r2SCAN+rVV10 gives CoRuScP2 (100) (I-4m2) (5.7-Å-thick slab) a density of states within about 0.2 eV of the Fermi level of 0.683 states/eV per atom.
r2SCAN+rVV10 gives Ag5Pt2 (100) (C2/m) (8.9-Å-thick slab) (remark: doubtful) a density of states within about 0.2 eV of the Fermi level of 0.275 states/eV per atom.